{"compound": "non-crystalline In–Ga–Zn oxide with [In]:[Ga]:[Zn] = 3:1:2", "system": "O atom (bonded to 1 In, 1 Ga and 1 Zn; 3.15 Å from the defect) at interstitial H (charge -1; as a hydroxyl; nearest metals Zn at 2.4 Å, Zn at 2.5 Å, Ga at 2.9 Å, Ga at 3.2 Å and In at 3.3 Å)", "method": "DFT (r2SCAN)", "remark": "not checked against measurements; a learned potential made the glass; it may ionize in a larger cell; metals trap two of the electrons, and in HSE06 such forms are almost never as stable as charge +1; includes a lasting rearrangement of the glass; without the cell's charged background, about 0.2 eV higher per unit of positive charge; with the core hole its sign may differ", "O 1s binding energy shift in the initial-state approximation, relative to the O mean in the pristine film [eV]": 0.03, "initial-state chemical shift of the O 1s XPS binding energy from the same atom's defect-free value [eV]": -0.10}
{"compound": "non-crystalline In–Ga–Zn oxide with [In]:[Ga]:[Zn] = 10:1:1", "system": "O atom (bonded to 4 In; 3.33 Å from the defect) at interstitial H (charge +1; as a hydroxyl; nearest metals In at 2.7 Å, In at 2.7 Å, In at 2.9 Å, Zn at 3.1 Å and In at 3.1 Å)", "method": "DFT (r2SCAN)", "remark": "not checked against measurements; a learned potential made the glass; without the cell's charged background, about 0.2 eV higher per unit of positive charge; with the core hole its sign may differ", "O 1s binding energy shift in the initial-state approximation, relative to the O mean in the pristine film [eV]": 0.37, "initial-state chemical shift of the O 1s XPS binding energy from the same atom's defect-free value [eV]": 0.10}
{"compound": "amorphous In-Ga-O with In:Ga = 1:5", "system": "O atom (bonded to 1 In and 2 Ga; 3.25 Å from the defect) at interstitial H (charge +1; as a hydroxyl; nearest metals Ga at 2.4 Å, In at 2.6 Å, Ga at 2.7 Å, Ga at 2.9 Å and Ga at 3.0 Å)", "method": "DFT (r2SCAN)", "remark": "not checked against measurements; a learned potential made the glass; without the cell's charged background, about 0.2 eV higher per unit of positive charge; with the core hole its sign may differ", "O 1s binding energy shift in the initial-state approximation, relative to the O mean in the pristine film [eV]": 0.33, "initial-state chemical shift of the O 1s XPS binding energy from the same atom's defect-free value [eV]": 0.34}
{"compound": "amorphous Ga-Zn-O with Ga:Zn = 5:1", "system": "O atom (neighbours Ga at 1.87 Å (which has 4 O), Ga at 1.88 Å (4 O), Ga at 1.91 Å (3 O); 2.73 Å from the defect) at interstitial H (charge -1; as H on metal; nearest metals Ga at 1.6 Å, Zn at 2.2 Å, Zn at 2.8 Å, Ga at 2.9 Å and Ga at 3.0 Å)", "method": "DFT (r2SCAN)", "remark": "not checked against measurements; a learned potential made the glass; usually not the lowest form at this charge; without the cell's charged background, about 0.2 eV higher per unit of positive charge; with the core hole its sign may differ", "O 1s binding energy shift in the initial-state approximation, relative to the O mean in the pristine film [eV]": 0.68, "initial-state chemical shift of the O 1s XPS binding energy from the same atom's defect-free value [eV]": -0.26}
{"compound": "amorphous In-Ga-O with In:Ga = 3:1", "system": "O atom (bonded to 4 In; 2.83 Å from the defect) at an O vacancy holding one H (charge +1; as H on metal; the missing O was bonded to 4 In; nearest metals In at 1.9 Å, In at 2.3 Å, In at 2.6 Å, In at 2.8 Å and In at 3.3 Å)", "method": "DFT (r2SCAN)", "remark": "not checked against measurements; a learned potential made the glass; without the cell's charged background, about 0.2 eV higher per unit of positive charge; with the core hole its sign may differ", "O 1s binding energy shift in the initial-state approximation, relative to the O mean in the pristine film [eV]": 0.04, "initial-state chemical shift of the O 1s XPS binding energy from the same atom's defect-free value [eV]": 0.04}
{"compound": "amorphous In-Ga-Zn oxide (In:Ga:Zn = 2:3:1)", "system": "O atom (bonded to 2 In and 1 Ga; 2.95 Å from the defect) at an O vacancy holding two H (charge +2; as one H on metal and a hydroxyl; the missing O was bonded to 1 In and 2 Ga; nearest metals Ga at 1.9 Å, In at 2.1 Å, Ga at 2.5 Å, In at 3.1 Å and Ga at 3.5 Å)", "method": "DFT (r2SCAN)", "remark": "not checked against measurements; a learned potential made the glass; without the cell's charged background, about 0.2 eV higher per unit of positive charge; with the core hole its sign may differ", "O 1s binding energy shift in the initial-state approximation, relative to the O mean in the pristine film [eV]": 0.22, "initial-state chemical shift of the O 1s XPS binding energy from the same atom's defect-free value [eV]": 0.64}
{"compound": "non-crystalline In–Ga–Zn oxide with [In]:[Ga]:[Zn] = 3:2:1", "system": "O atom (bonded to 1 In and 2 Ga; to 1 In, 1 Ga and 1 Zn without the defect; 3.60 Å from the defect) at an O vacancy with one H 3.5 Å away (charge -1; as H on metal; the missing O was bonded to 1 Ga and 3 Zn; the metals nearest to the vacant site are Zn at 1.5 Å, Ga at 1.7 Å, Zn at 2.0 Å, In at 3.3 Å and Ga at 3.5 Å)", "method": "DFT (r2SCAN)", "remark": "not checked against measurements; a learned potential made the glass; metals trap two of the electrons, and in HSE06 such forms are almost never as stable as charge +1; without the cell's charged background, about 0.2 eV higher per unit of positive charge; with the core hole its sign may differ", "O 1s binding energy shift in the initial-state approximation, relative to the O mean in the pristine film [eV]": 0.05, "initial-state chemical shift of the O 1s XPS binding energy from the same atom's defect-free value [eV]": 0.37}
{"compound": "amorphous In-Ga-Zn oxide (In:Ga:Zn = 2:1:2)", "system": "O atom (bonded to 2 In and 2 Zn; 3.87 Å from the defect) at an O vacancy (charge +2; the missing O was bonded to 2 In, 1 Ga and 1 Zn; nearest metals Zn at 2.0 Å, Ga at 2.5 Å, In at 2.6 Å, In at 2.7 Å and Ga at 2.8 Å)", "method": "DFT (r2SCAN)", "remark": "not checked against measurements; a learned potential made the glass; without the cell's charged background, about 0.2 eV higher per unit of positive charge; with the core hole its sign may differ", "O 1s binding energy shift in the initial-state approximation, relative to the O mean in the pristine film [eV]": -0.27, "initial-state chemical shift of the O 1s XPS binding energy from the same atom's defect-free value [eV]": -0.01}
{"compound": "non-crystalline In–Ga–Zn oxide with [In]:[Ga]:[Zn] = 5:1:6", "system": "O atom (bonded to 1 In, 1 Ga and 1 Zn; 2.80 Å from the defect) at interstitial H (charge -1; as H on metal; nearest metals In at 1.8 Å, Ga at 2.2 Å, Zn at 2.6 Å, Zn at 2.7 Å and Ga at 2.9 Å)", "method": "DFT (r2SCAN)", "remark": "not checked against measurements; a learned potential made the glass; usually not the lowest form at this charge; without the cell's charged background, about 0.2 eV higher per unit of positive charge; with the core hole its sign may differ", "O 1s binding energy shift in the initial-state approximation, relative to the O mean in the pristine film [eV]": 0.35, "initial-state chemical shift of the O 1s XPS binding energy from the same atom's defect-free value [eV]": 0.07}
{"compound": "amorphous Ga-Zn-O with Ga:Zn = 2:1", "system": "O atom (neighbours Ga at 1.82 Å (which has 4 O), Zn at 1.87 Å (4 O), Zn at 2.02 Å (4 O); 3.33 Å from the defect) at an O vacancy holding one H (charge -1; as H on metal; the missing O was bonded to 3 Ga; nearest metals Ga at 1.2 Å, Ga at 1.8 Å, Ga at 2.8 Å, Ga at 2.9 Å and Zn at 3.5 Å)", "method": "DFT (r2SCAN)", "remark": "not checked against measurements; a learned potential made the glass; metals trap two of the electrons; without the cell's charged background, about 0.2 eV higher per unit of positive charge; with the core hole its sign may differ", "O 1s binding energy shift in the initial-state approximation, relative to the O mean in the pristine film [eV]": -0.67, "initial-state chemical shift of the O 1s XPS binding energy from the same atom's defect-free value [eV]": -0.52}
{"compound": "amorphous In-Zn-O with In:Zn = 1:3", "system": "O atom (bonded to 1 In and 3 Zn; 2.59 Å from the defect) at an O vacancy with one H 3.4 Å away (charge -1; as H on metal; the missing O was bonded to 3 In and 1 Zn; the metals nearest to the vacant site are In at 1.7 Å, Zn at 2.0 Å, Zn at 2.2 Å, Zn at 2.7 Å and Zn at 3.0 Å)", "method": "DFT (r2SCAN)", "remark": "not checked against measurements; a learned potential made the glass; it may ionize in a larger cell; metals trap two of the electrons, and in HSE06 such forms are almost never as stable as charge +1; without the cell's charged background, about 0.2 eV higher per unit of positive charge; with the core hole its sign may differ", "O 1s binding energy shift in the initial-state approximation, relative to the O mean in the pristine film [eV]": -0.12, "initial-state chemical shift of the O 1s XPS binding energy from the same atom's defect-free value [eV]": -0.26}
{"compound": "amorphous In-Ga-Zn oxide (In:Ga:Zn = 1:1:4)", "system": "O atom (bonded to 3 In and 1 Ga; to 2 In, 1 Ga and 1 Zn without the defect; 3.10 Å from the defect) at an O vacancy with one H 4.2 Å away (charge -1; as H on metal; the missing O was bonded to 1 In and 3 Zn; the metals nearest to the vacant site are Ga at 1.5 Å, In at 1.8 Å, Zn at 2.5 Å, Zn at 2.6 Å and Zn at 3.3 Å)", "method": "DFT (r2SCAN)", "remark": "not checked against measurements; a learned potential made the glass; metals trap two of the electrons, and in HSE06 such forms are almost never as stable as charge +1; without the cell's charged background, about 0.2 eV higher per unit of positive charge; with the core hole its sign may differ", "O 1s binding energy shift in the initial-state approximation, relative to the O mean in the pristine film [eV]": -0.27, "initial-state chemical shift of the O 1s XPS binding energy from the same atom's defect-free value [eV]": -0.49}